First-principles data

Compound  Symmetry  Case  Theory  Total magnetic moment per atom [μB/atom]
Ru2Co3Cu5  P-6m2  +1% biaxial strain in the (10-10) plane  PBE  0.39
Li3FeO3  Pnma, No. 62  -  r2SCAN  0.00